Computed values

compound	system	theory	remark	result
amorphous Ga-Zn mixed oxide with a molar Ga-to-Zn ratio of 2:1	Ga atom (bonded to 4 O; 3.65 Å from the defect) at an O vacancy (charge 0; the missing O was bonded to 2 Ga and 2 Zn; nearest metals Zn at 2.1 Å, Ga at 2.2 Å, Ga at 2.2 Å, Zn at 2.3 Å and Ga at 3.5 Å)	LAK on r2SCAN geometries	such values missed their lab check; a learned potential made the glass	⁷¹Ga quadrupole coupling constant (C_Q) -12.6 MHz
Ga₂O₃ with an amorphous structure	Ga atom (bonded to 4 O; 2.96 Å from the defect) at an O vacancy (charge +2; the missing O was bonded to 3 Ga; nearest metals Ga at 1.9 Å, Ga at 2.2 Å, Ga at 2.9 Å, Ga at 3.0 Å and Ga at 3.2 Å)	DFT (r2SCAN)	such values missed their lab check; a learned potential made the glass; includes a lasting rearrangement of the glass	⁷¹Ga quadrupole coupling constant (C_Q) 19.0 MHz; electric field gradient asymmetry parameter 0.09
amorphous In-Ga mixed oxide with a molar In-to-Ga ratio of 1:5	Ga atom (bonded to 5 O; 2.50 Å from the defect) at interstitial H (charge +1; as a hydroxyl; nearest metals Ga at 2.5 Å, Ga at 2.6 Å, In at 2.7 Å, Ga at 3.2 Å and Ga at 3.4 Å)	LAK on r2SCAN geometries	such values missed their lab check; a learned potential made the glass; includes a lasting rearrangement of the glass	⁷¹Ga quadrupole coupling constant (C_Q) 13.0 MHz
amorphous In-Ga-Zn oxide (In:Ga:Zn = 1:4:1)	Ga atom (bonded to 4 O at 1.83 to 1.87 Å), defect-free, quenched sample 4	LAK on r2SCAN geometries	such values missed their lab check; a learned potential made the glass	⁷¹Ga quadrupole coupling constant (C_Q) -10.4 MHz
amorphous Ga-Zn mixed oxide with a molar Ga-to-Zn ratio of 5:1	Ga atom (bonded to 4 O; 3.00 Å from the defect) at an O vacancy with one H 2.4 Å away (charge -1; as H on metal; the missing O was bonded to 3 Ga; the metals nearest to the vacant site are Ga at 1.5 Å, Ga at 1.7 Å, Ga at 2.1 Å, Ga at 3.1 Å and Zn at 3.4 Å)	HSE06 on r2SCAN geometries	such values missed their lab check; a learned potential made the glass; metals trap two of the electrons	⁷¹Ga quadrupole coupling constant (C_Q) -19.6 MHz